1. CaGe2InRu (space group Pbcm): DFT-r2SCAN heat of formation -0.32 eV atom⁻¹
2. Al2N3Sc (space group Pnma): DFT-r2SCAN heat of formation -1.54 eV atom⁻¹
3. Ag(BF4)F (space group P4/n): DFT-r2SCAN heat of formation -2.33 eV atom⁻¹
4. Rh2SbTe6 (space group P21): r2SCAN+rVV10 heat of formation -0.32 eV atom⁻¹
5. GeTaS4 (space group P2/m): r2SCAN+rVV10 heat of formation -0.78 eV atom⁻¹
6. BaI6KMgNa (space group Cc): DFT-r2SCAN heat of formation -1.60 eV atom⁻¹
7. FeO10Tm4V (space group P1): r2SCAN+U heat of formation -3.36 eV atom⁻¹
8. Ca5GeP2 (space group Pbcm): DFT-r2SCAN heat of formation -1.06 eV atom⁻¹
9. RhVO4 (rhodium vanadate) (space group P4_3): DFT-r2SCAN heat of formation -1.84 eV atom⁻¹
10. Ni5Cm4Hf5Ge4As2F10 (space group R3m): DFT-HSE06 heat of formation -2.30 eV atom⁻¹
11. CuInO (space group Cc): DFT-r2SCAN heat of formation -0.96 eV atom⁻¹
12. Br4CuInXe (space group I-4): r2SCAN+rVV10 heat of formation -0.62 eV atom⁻¹
13. AlS3SeV (space group P2_1/m): r2SCAN+rVV10 heat of formation -0.86 eV atom⁻¹
14. FeRuP3 (space group Pmn21): r2SCAN+rVV10 heat of formation -0.59 eV atom⁻¹
15. Co2B (dicobalt boride) (space group Fddd): DFT-r2SCAN heat of formation -0.18 eV atom⁻¹
16. ScSn3Bi5 (space group Pm): r2SCAN+rVV10 heat of formation -0.07 eV atom⁻¹